Calculated properties

ωB97M-V//ωB97X-D3(BJ) predicts that the gas-phase dissociative ionization e⁻ + GaHF → GaH + F⁺ + 2 e⁻ (remark: not checked against measurements) has a thermochemical threshold energy at 0 K of 21.38 eV. ωB97M-V//ωB97X-D3(BJ) predicts that the TaCl4 + rearranged OCH2CF3⁺ + 2e⁻ channel in the electron ionization of gas-phase TaCl4(OCH2CF3) (remark: not checked against measurements) has a thermochemical threshold energy at 0 K of 11.71 eV. ωB97M-V//ωB97X-D3(BJ) gives gas-phase negative ion formation via e⁻ + ZrOBr → ZrBr + O⁻ (remark: not checked against measurements; unsure, as CCSD(T) disagrees; a ground state's spin is unsure) a thermochemical threshold energy at 0 K of 6.31 eV. B2GP-PLYP-D3(BJ)//ωB97X-D3(BJ) gives the gas-phase dissociative electron attachment e⁻ + ZnMe(SMe) → Zn(SMe) + CH3⁻ (remark: not checked against measurements) a thermochemical threshold energy at 0 K of 3.07 eV. B2GP-PLYP-D3(BJ)//ωB97X-D3(BJ) gives dissociative electron ionisation of an isolated HfF2Cl2 molecule giving neutral HfFCl2, F⁺ and 2 outgoing electrons (remark: not checked against measurements) a thermochemical threshold energy at 0 K of 24.24 eV. PBE0-D3(BJ)//ωB97X-D3(BJ) gives the gas-phase dissociative ionization e⁻ + PdCpF → PdF + Cp⁺ + 2 e⁻ (remark: not checked against measurements; a ground state's spin is unsure) a thermochemical threshold energy at 0 K of 10.53 eV. ωB97M-V//ωB97X-D3(BJ) gives dissociative electron ionisation of an isolated IrCl(CO)3 molecule giving neutral Ir(CO)3, Cl⁺ and 2 outgoing electrons (remark: not checked against measurements) a thermochemical threshold energy at 0 K of 17.03 eV. PBE0-D3(BJ)//ωB97X-D3(BJ) predicts that the gas-phase dissociative ionization e⁻ + BH2(vinyl) → BH2⁺ + C2H3 + 2 e⁻ (remark: not checked against measurements) has a thermochemical threshold energy at 0 K of 13.34 eV. ωB97M-V//ωB97X-D3(BJ) predicts that the gas-phase dissociative electron attachment e⁻ + ZrCp2 → ZrCp⁻ + Cp (remark: not checked against measurements; spin-contaminated) has a thermochemical threshold energy at 0 K of 4.28 eV. PBE0-D3(BJ)//ωB97X-D3(BJ) predicts that gas-phase negative ion formation via e⁻ + GeCl2I2 → GeClI2 + Cl⁻ (remark: not checked against measurements) has a thermochemical threshold energy at 0 K of -0.01 eV. ωB97M-V//ωB97X-D3(BJ) gives gas-phase negative ion formation via e⁻ + MoO2HCl → MoO2H + Cl⁻ (remark: not checked against measurements) a thermochemical threshold energy at 0 K of 0.83 eV. B2GP-PLYP-D3(BJ)//ωB97X-D3(BJ) predicts that gas-phase negative ion formation via e⁻ + CH2FO → CH2F + O⁻ (parent molecule: fluoromethoxy radical) (remark: not checked against measurements) has a thermochemical threshold energy at 0 K of 2.85 eV. r2SCAN-D4//ωB97X-D3(BJ) gives the gas-phase dissociative ionization e⁻ + ZnCl(hfac) → ZnCl⁺ + hfac + 2 e⁻ (hfac: hexafluoroacetylacetonato) (remark: not checked against measurements) a thermochemical threshold energy at 0 K of 13.33 eV. CCSD(T)//ωB97X-D3(BJ) predicts that the gas-phase dissociative electron attachment e⁻ + SiMe2(NMe2)2 → SiMe(NMe2)2 + CH3⁻ (remark: not checked against measurements) has a thermochemical threshold energy at 0 K of 3.86 eV. B2GP-PLYP-D3(BJ)//ωB97X-D3(BJ) gives the gas-phase dissociative ionization e⁻ + SiH2(nPr) → SiH2 + nPr⁺ (rearranged) + 2 e⁻ (remark: not checked against measurements) a thermochemical threshold energy at 0 K of 9.83 eV. CCSD(T)//ωB97X-D3(BJ) predicts that dissociative electron ionisation of an isolated GeH2(NH3) molecule giving neutral GeH(NH3), H⁺ and 2 outgoing electrons (remark: not checked against measurements) has a thermochemical threshold energy at 0 K of 16.63 eV. B2GP-PLYP-D3(BJ)//ωB97X-D3(BJ) gives the gas-phase dissociative ionization e⁻ + MoO2(OMe)2 → MoO2(OMe) + OCH3⁺ (rearranged) + 2 e⁻ (remark: not checked against measurements) a thermochemical threshold energy at 0 K of 11.46 eV. B2GP-PLYP-D3(BJ)//ωB97X-D3(BJ) gives the gas-phase dissociative electron attachment e⁻ + Co(allyl)(CO) → Co(CO) + allyl⁻ (remark: not checked against measurements) a thermochemical threshold energy at 0 K of 2.46 eV. ωB97M-V//ωB97X-D3(BJ) gives the gas-phase ion-pair formation e⁻ + MoO2I2 → MoO2I⁺ + I⁻ + e⁻ (remark: not checked against measurements) a thermochemical threshold energy at 0 K of 8.85 eV. ωB97M-V//ωB97X-D3(BJ) predicts that the gas-phase ion-pair formation e⁻ + SnHEt → SnH⁻ + C2H5⁺ + e⁻ (remark: not checked against measurements) has a thermochemical threshold energy at 0 K of 9.01 eV. B2GP-PLYP-D3(BJ)//ωB97X-D3(BJ) predicts that H-atom loss on electron ionization of gaseous PHBr (products: PBr⁺ + H + 2 e⁻) (remark: not checked against measurements) has a thermochemical threshold energy at 0 K of 11.90 eV. r2SCAN-D4//ωB97X-D3(BJ) predicts that the gas-phase dissociative ionization e⁻ + Hf(NH2)2(NMe2) → Hf(NH2)(NMe2) + NH2⁺ + 2 e⁻ (remark: not checked against measurements) has a thermochemical threshold energy at 0 K of 15.69 eV. PBE0-D3(BJ)//ωB97X-D3(BJ) gives the gas-phase dissociative electron attachment e⁻ + Ni(vtms)(CO)2 → Ni(vtms)(CO)⁻ + CO (vtms: vinyltrimethylsilane) (remark: not checked against measurements; the double hybrid and the other functionals disagree) a thermochemical threshold energy at 0 K of 0.90 eV. B2GP-PLYP-D3(BJ)//ωB97X-D3(BJ) gives the gas-phase dissociative electron attachment e⁻ + Ni(PF3)4 → Ni(PF3)3⁻ + PF3 (remark: not checked against measurements) a thermochemical threshold energy at 0 K of 0.17 eV. ωB97M-V//ωB97X-D3(BJ) predicts that dissociative electron ionisation of an isolated LaBr2 molecule giving neutral LaBr, Br⁺ and 2 outgoing electrons (remark: not checked against measurements; a ground state's spin is unsure; spin-contaminated) has a thermochemical threshold energy at 0 K of 16.17 eV. B2GP-PLYP-D3(BJ)//ωB97X-D3(BJ) gives the gas-phase reaction of a free electron with CF3CF=CHF to produce the negative ion CHFCFCF2⁻ and one F atom (parent molecule: (Z)-1,2,3,3,3-pentafluoropropene) (remark: not checked against measurements) a thermochemical threshold energy at 0 K of 3.63 eV. PBE0-D3(BJ)//ωB97X-D3(BJ) gives gas-phase SiF3⁺ production via e⁻ + SiF3(NH3) → SiF3⁺ + NH3 + 2e⁻ (remark: not checked against measurements) a thermochemical threshold energy at 0 K of 9.73 eV. r2SCAN-D4//ωB97X-D3(BJ) predicts that the gas-phase dissociative electron attachment e⁻ + Mo(OEt) → Mo + OEt⁻ (remark: not checked against measurements) has a thermochemical threshold energy at 0 K of 1.41 eV. B2GP-PLYP-D3(BJ)//ωB97X-D3(BJ) gives dissociative electron ionisation of an isolated WF3Cl molecule giving neutral WF3, Cl⁺ and 2 outgoing electrons (remark: not checked against measurements; a ground state's spin is unsure) a thermochemical threshold energy at 0 K of 16.78 eV. B2GP-PLYP-D3(BJ)//ωB97X-D3(BJ) predicts that gas-phase negative ion formation via e⁻ + SnCl(OH)3 → Sn(OH)3 + Cl⁻ (remark: not checked against measurements) has a thermochemical threshold energy at 0 K of 0.17 eV. B2GP-PLYP-D3(BJ)//ωB97X-D3(BJ) gives the gas-phase ion-pair dissociation e⁻ + WCl4(NH2) → WCl3(NH2)⁺ + Cl⁻ + e⁻ (remark: not checked against measurements) a thermochemical threshold energy at 0 K of 7.18 eV. B2GP-PLYP-D3(BJ)//ωB97X-D3(BJ) predicts that gas-phase negative ion formation via e⁻ + FeF2 → FeF + F⁻ (remark: not checked against measurements; a ground state's spin is unsure) has a thermochemical threshold energy at 0 K of 2.33 eV.